Formula, Space group, System, Theory, Result, lab value
Pb2GeSe3, P3m1, -, PBEsol, unit cell dimension a 4.169 Å; unit-cell parameter c 20.69 Å; mass per unit volume 7.718 g/cm³; mean nearest-neighbour (NN) spacing 2.934 Å, -
barium silver tin sulfide (BaAg2SnS4), I222, "+1% biaxial strain in (001), no Poisson relaxation", PBE0@PBE, calculated E_gap 2.10 eV, "unstrained BaAg2SnS4 (orthorhombic, I222): band gap = 1.88 eV (single crystal)"
CoMoSiGe, Pmm2, -, PET-OMat-S (machine-learned potential), lowest zone-center optical phonon frequency (negative if imaginary) 48.65 cm^-1, -
NiLiO6Br, P312, cell parameters taken from LiNiO6I, PBE, calculated lowest direct band-gap energy E_dir 0.954 eV, -
lanthanum scandate, P3m1, -, PBE, directionally averaged hole effective mass (harmonic mean) 1.932 m0, -
Cu3Sr2O4Br2, I4/mmm, -, PBEsol, calculated E_gap 0.00 eV, -
TaSiC2, P3m1, -, PBE, electronic density of states near the Fermi level (within about 0.2 eV) 0.211 states/eV per atom, -
intermetallic TaNb5, P2/m, -, PBE, electronic density of states near the Fermi level (within about 0.2 eV) 1.400 states/eV per atom, -